Calculated properties

Q: What does HSE06 give for Sn$_6$SiO$_8$ [P6$_3$mc]?
A: The theoretical minimum direct energy gap is 2.55 eV and the theoretical band gap including spin-orbit coupling is 2.53 eV.

Task: estimate the r2SCAN result for yttrium zirconium nitride (YZr$_3$N$_4$) [Pm-3m].
Answer: formation energy -1.91 eV per atom

Task: estimate the r2SCAN result for a neutral O vacancy in La3Re2O10 [C2/m] (O-rich).
Answer: defect formation energy 3.06 eV

Q: What does G0W0 with spin-orbit coupling give for Cd$_4$GeSe$_6$ [Cc]?
A: The theoretical bandgap is 1.87 eV.
When it is measured, the band gap is 1.77 eV (single crystal, direct, photocurrent quantum yield spectra).

Q: What does HSE06 give for lead cadmium iodide (Pb$_2$CdI$_6$) [P-31m]?
A: The theoretical minimum direct energy gap is 3.30 eV.

Q: What does r2SCAN give for NaTaN2 [P2/c] (no spin)?
A: The formation energy is -1.12 eV per atom.

Q: What does MS2 give for LaMg5Pd2 [Immm]?
A: The mass density is 4.50 g/cc and the N(E$_F$) is 0.59 per eV per atom.

Task: estimate the r2SCAN result for filled skutterudite TbRu₄P₁₂.
Answer: cell volume per atom 15.3 Å³/atom

Q: What does r2SCAN give for cesium cadmium gold sulfide (CsCdAuS$_2$) [Cmme]?
A: The K$_0$ is 22 GPa.

Q: What does r2SCAN give for SrZn(SO$_3$)$_2$ [P2$_1$/c]?
A: The K$_0$ is 25 GPa.

Q: What does r²SCAN+rVV10 give for Ag$_2$ZnSnTe$_3$S [Cm]?
A: The elongation of the equilibrium morphology is 1.05, the flatness of the crystal's equilibrium form is 1.002, the fraction of the Wulff shape covered by the predominant {hkl} family is 20 %, the surface energy weighted by Wulff facet area fractions is 0.43 J/m^2, the energy of formation for a particle 5 nanometres in size is -0.165 eV per atom and the sphericity of the equilibrium crystal shape is 0.95.

Task: estimate the r2SCAN result for zinc gallium tin nitride (ZnGa$_2$SnN$_4$) [I-42m].
Answer: mass density 6.37 g/cc, energy above the lowest-energy combination of other phases 23 meV atom⁻¹ and atomization energy per atom 4.04 eV per atom

Q: What does the study of adsorption in HSE06+D4 (starting from r²SCAN's structures) give for a (001)-oriented surface of zirconium sulfide (Zr$_9$S$_2$) [I4$_1$/amd] (remark: on one of two sides that nearly tie)?
A: The H adsorption energy (HSE06+D4) is -1.36 eV.

Task: estimate the r²SCAN+rVV10 result for zirconium iron silicide (ZrFeSi) [Pnma].
Answer: cell volume per atom 15.3 Å³/atom

Task: estimate the G0W0 with spin-orbit coupling result for sodium zinc bromide (Na$_2$ZnBr$_4$) [Pnma].
Answer: theoretical bandgap 6.51 eV

Task: estimate the r2SCAN result for the Ca-Ni-Ga compound CaNi$_4$Ga$_2$ [I4/mcm].
Answer: cell volume per atom 14.2 Å³/atom

Q: What does r²SCAN+D4 give for zirconium telluride (Zr$_3$Te$_2$) [I4/mmm]?
A: The K$_0$ is 47 GPa.

Task: estimate the r²SCAN+rVV10 result for a (010)-oriented surface of lead zirconium oxide (PbZrO$_4$) [P2/c].
Answer: ionization energy 7.29 eV

Q: What does r²SCAN+rVV10 give for the (01-1) surface of MoSi8As7S8 [P1]?
A: The surface energy is 0.26 J/m^2.

Q: What does r²SCAN+U give for Zn$_{15}$V$_{16}$SbO$_{48}$ [P1]?
A: The magnetic moment is 0.24 μ_B/atom.

Task: estimate the r2SCAN result for the (010) Ag$_2$ZnSiO$_4$ surface [Pc].
Answer: ionization energy 5.68 eV

Q: What does r2SCAN give for a (011)-oriented surface of manganese vanadium oxide (MnVO$_4$) [C2/c]?
A: The molecular adsorption energy of CH$_4$ with the functional used is -0.24 eV.

Q: What does G0W0@r²SCAN, with the vacuum from r²SCAN give for a (10-1)-oriented surface of zirconium tin oxide (Zr$_3$SnO$_8$) [P2]?
A: The G0W0 ionization potential of the most stable surface is 7.89 eV and the G0W0 electron affinity of the most stable surface is 2.21 eV.

Q: What does the study of adsorption in HSE06 (starting from r²SCAN's structures) give for the (201) surface of HfTi3N4 [Cmmm]?
A: The E$_{ads}$(H) from HSE06 is -0.38 eV, the E$_{ads}$ of OH (HSE06) is -1.779 eV and the difference in adsorption energy (H minus OH) at the HSE06 level is 1.40 eV.

Q: What does r2SCAN give for a (001)-oriented surface of Cu-Ag compound Cu$_{33}$Ag$_7$ [P1]?
A: The r2SCAN E$_{ads}$(H$_2$O, molecular) is -0.56 eV.

Task: estimate the DD-r²SCANH result for olivine-type Mg$_2$SiS$_4$ [Pnma].
Answer: difference between the lowest direct and fundamental band gaps (E$_{dir}$ − E$_g$) in DD-r2SCANH 0.00 eV

Task: estimate the r2SCAN result for AgCuCdSiTe$_4$ [I-4].
Answer: theoretical minimum direct energy gap 0.62 eV

Q: What does r²SCAN+rVV10 give for BaAs2P [C2/m]?
A: The K$_0$ is 45 GPa.

Q: What does r²SCAN+rVV10 give for magnesium mercury sulfide (Mg$_3$HgS$_4$) [I-42m]?
A: The K$_0$ is 61 GPa.

Q: What does r²SCAN+rVV10 give for ZrSiS [P4/nmm]?
A: The formation energy is -1.40 eV per atom.

Task: estimate the r2SCAN result for the Zr-Tc-Tl compound Zr$_3$Tc$_2$Tl [P-3m1].
Answer: cell volume per atom 19.2 Å³/atom

Task: estimate the HSE06 result for Fe2Ge3O8 [C2/m].
Answer: formation energy -1.66 eV per atom